Tl3BiPo (P21/m) was studied in r2SCAN+rVV10, where its nearest-neighbour spacing d(Bi–Bi) equals 3.11 Å, its d_NN(Tl–Po) equals 3.26 Å and its d_NN(Tl–Bi) equals 3.28 Å.

Within r2SCAN+rVV10, GdSiTe3 (R-3) is found to have a nearest-neighbour spacing d(Si–Si) of 2.31 Å, a d_NN(Si–Te) of 2.52 Å and a d_NN(Gd–Te) of 3.13 Å.

Within DFT (r2SCAN), Ca3La2Ge4 (P21/c) is found to have a nearest-neighbour spacing d(Ge–Ge) of 2.58 Å, a d_NN(Ca–Ge) of 3.00 Å and a d_NN(La–Ge) of 3.16 Å.

Within DFT (r2SCAN), Sc3ZrB8 (P6/mmm) is found to have a nearest-neighbour spacing d(B–B) of 1.82 Å, a d_NN(Sc–B) of 2.53 Å and a d_NN(Zr–B) of 2.55 Å.

Within r2SCAN+U+rVV10, Cs2MoBr5Cl (Fmm2) is found to have a d_NN(Mo–Cl) of 2.38 Å, a d_NN(Mo–Br) of 2.55 Å and a d_NN(Cs–Br) of 3.69 Å.

La2Ga3Ge (Pmm2) was studied in DFT (r2SCAN), where its nearest-neighbour spacing d(Ga–Ga) equals 2.43 Å, its d_NN(Ga–Ge) equals 2.47 Å, its d_NN(La–Ga) equals 3.31 Å and its d_NN(La–Ge) equals 3.31 Å.

Within r2SCAN+rVV10, HgS (P4_2/mnm) is found to have a d_NN(Hg–S) of 2.50 Å.

SrIrIn (Pnma) was studied in DFT (r2SCAN), where its d_NN(Ir–In) equals 2.77 Å and its d_NN(Sr–Ir) equals 3.18 Å.

Zr8Pt3Ag (P4/mmm) was studied in DFT (r2SCAN), where its d_NN(Zr–Pt) equals 2.88 Å and its d_NN(Zr–Ag) equals 3.02 Å.

Within DFT (r2SCAN), Sc2WMn5B2 (P4/mbm) is found to have a d_NN(Mn–B) of 2.17 Å, a d_NN(W–Mn) of 2.60 Å and a d_NN(Sc–B) of 2.66 Å.

FeRhSb4 (P-1) was studied in DFT (r2SCAN), where its d_NN(Fe–Sb) equals 2.56 Å and its d_NN(Rh–Sb) equals 2.61 Å.

KAu3In4 (P4/mmm) was studied in DFT (r2SCAN), where its nearest-neighbour spacing d(Au–Au) equals 2.77 Å, its d_NN(Au–In) equals 2.80 Å and its d_NN(K–Au) equals 3.60 Å.

Within DFT (r2SCAN), LiThPdGe2 (I-4m2) is found to have a nearest-neighbour spacing d(Ge–Ge) of 2.49 Å, a d_NN(Li–Ge) of 2.53 Å, a d_NN(Pd–Ge) of 2.53 Å and a d_NN(Th–Ge) of 3.20 Å.

NpI2F (R3m) was studied in r2SCAN+rVV10, where its d_NN(Np–F) equals 2.44 Å, its d_NN(I–F) equals 3.27 Å and its d_NN(Np–I) equals 3.28 Å.

K2ScAlO4 (I-4) was studied in DFT (r2SCAN), where its d_NN(Al–O) equals 1.77 Å, its d_NN(Sc–O) equals 1.97 Å and its d_NN(K–O) equals 2.71 Å.

Within DFT (r2SCAN), ZnSnP2O7 (P-1) is found to have a d_NN(P–O) of 1.50 Å, a d_NN(Zn–O) of 1.91 Å and a d_NN(Sn–O) of 2.17 Å.

Within DFT (r2SCAN), MnNi6As (P4/mmm) is found to have a d_NN(Mn–Ni) of 2.51 Å, a d_NN(Ni–As) of 2.51 Å and a nearest-neighbour spacing d(Ni–Ni) of 2.51 Å.

Nd2Ni5B4 (C2/m) was studied in DFT (r2SCAN), where its nearest-neighbour spacing d(B–B) equals 1.68 Å, its d_NN(Ni–B) equals 2.02 Å and its d_NN(Nd–B) equals 2.86 Å.

Ba2Ir3As4 (Fmmm) was studied in DFT (r2SCAN), where its d_NN(Ir–As) equals 2.46 Å and its d_NN(Ba–As) equals 3.40 Å.

EuIrGa2 (Cmcm) was studied in DFT (r2SCAN), where its d_NN(Ir–Ga) equals 2.57 Å and its d_NN(Eu–Ir) equals 2.96 Å.

Y4Rh9Si5 (R-3m) was studied in DFT (r2SCAN), where its d_NN(Rh–Si) equals 2.39 Å, its d_NN(Y–Rh) equals 3.01 Å and its d_NN(Y–Si) equals 3.18 Å.

Within DFT (r2SCAN), Fr2PbF8 (C2/m) is found to have a nearest-neighbour spacing d(F–F) of 1.40 Å, a d_NN(Pb–F) of 2.08 Å and a d_NN(Fr–F) of 2.97 Å.

Within DFT (r2SCAN), CaGa2Al (Cmcm) is found to have a nearest-neighbour spacing d(Ga–Ga) of 2.64 Å, a d_NN(Ga–Al) of 2.72 Å and a d_NN(Ca–Ga) of 3.01 Å.

CrPd6Te (P4/mmm) was studied in DFT (r2SCAN), where its d_NN(Cr–Pd) equals 2.75 Å, its nearest-neighbour spacing d(Pd–Pd) equals 2.75 Å and its d_NN(Pd–Te) equals 2.81 Å.